With r2SCAN, we obtain for the (001) face of monoclinic Cu₂Al₂TeSe₃ (C2) (top layer Se, then Al, from the bulk band edges) an EA of 4.05 eV.